First-principles data

Crystal & System & Functional & Remark & Difference in zero-point energy between the transition state and the separated reactants [eV] & Zero-point vibrational contribution to ΔE$_{ads}$ in the pre-reaction state [eV] & ΔE$_{ZPE}$ of the overall reaction, from separated reactants to separated products [eV] \\
\hline
α-cristobalite SiO2(101) with 4.9 single silanols per nm² & reaction O-Co(C5H5)* + H2 → O-CoH* + CpH (co-reactant's ligand exchange; following O-H* + CoCp2 → O-Co(C5H5)* + CpH; the grafted Co is bonded to one O and one OH of the surface), 1.63 nm² cell & r2SCAN+rVV10 & its electronic state is in doubt; the reference surface isn't in its lowest form & 0.15 & 0.20 & 0.14 \\